Calculated properties

Nb2LiO5 in Cmcm; r²SCAN+DMFT on the frontier bands at 600 K; instantaneous local magnetic moment along one axis from DMFT on the frontier bands 0.70 Bohr magnetons
SrCaAgF5 in R-3m; r2SCAN meta-GGA; computed direct band gap 1.83 eV
HfCu2O4 in P21/c; r2SCAN meta-GGA; maximum on-site magnetic moment 0.59 Bohr magnetons; magnetization 0.00 T; energy by which FM order is favored over the best competing order -76 meV per magnetic atom
Mn6MoSc2 in I41/amd, double counting: fixed, bands: r2scan, kelvin: 600; r²SCAN+DMFT at 600 K with a fixed double counting; DMFT magnetic-ion character of the band-edge states (lesser of the two edge values, 0 if there is no gap or a broad band defines it) 0.00 %
Cs2SbCl6 in I41/amd; HSEsol; computed band gap 0.88 eV
half-Heusler ZnLiSb; r²SCAN+rVV10; density ρ 5.35 g/cc; signed distance to the hull of all other phases (positive above) -54 meV per atom; cohesive energy (E_coh) 2.47 eV atom⁻¹ [experiment: ZnLiSb (GaGeLi type, P63mc): density = 5.222 g/cm³]
Sm2La2Ca7O9 in I4/mmm; r2SCAN meta-GGA; density ρ 5.10 g/cc; signed distance to the hull of all other phases (positive above) 32 meV per atom; DOS at the Fermi level 0.12 per eV per atom
TiAl2O4 in Fd-3m; r²SCAN+U; elastic shear modulus 61 GPa; Young's modulus 167 GPa
TcRh4O8 in R-3m, double counting: following, bands: r2scan, kelvin: 600; r²SCAN+DMFT at 600 K, paramagnetic; E_g (DMFT, paramagnetic) 1.2 eV; long-lived local magnetic moment (DMFT) 2.66 Bohr magnetons; DMFT instantaneous local magnetic moment 2.87 Bohr magnetons
CoIBr in Cc; r²SCAN+U; computed direct band gap 2.57 eV
Be2CON2 in Pmn21; r2SCAN meta-GGA; volume 7.2 Å^3/atom
Cr2Ge in Pmmn; r2SCAN meta-GGA; formation energy from the elements -0.01 eV atom⁻¹
Ba2SnMo2N4 in Immm; r2SCAN meta-GGA; formation energy from the elements -0.56 eV atom⁻¹
Ir2Cr in P4/mmm, spin-unpolarized; r2SCAN meta-GGA; density ρ 18.14 g/cc; cohesive energy (E_coh) 6.00 eV atom⁻¹; DOS at the Fermi level 1.157 per eV per atom
FeO(OH) in Pmc21; r²SCAN+U+rVV10; maximum on-site magnetic moment 3.78 Bohr magnetons; magnetization 0.00 T; energy by which FM order is favored over the best competing order -281.2 meV per magnetic atom [experiment: FeO(OH) (α (goethite), Pnma): ordered moment = 4 μB (for Fe); FeO(OH) (goethite, Pnma): saturation magnetisation = 0.0025 T (weak moment from uncompensated spins at vacancies)]
rhombohedral B4C in R-3m, (0001) surface; r2SCAN meta-GGA; surface energy per unit area 3.01 J/m^2